Ge3Si2C (space group I-4m2), +1% (001) biaxial strain
functional: HSE
remark: doubtful
theoretical electronic band gap: 0.22 eV

Sr2MgSb2 (space group Cmc21)
functional: GGA-PBEsol
remark: without LO-TO splitting
top zone-centre optical mode: 254 cm⁻¹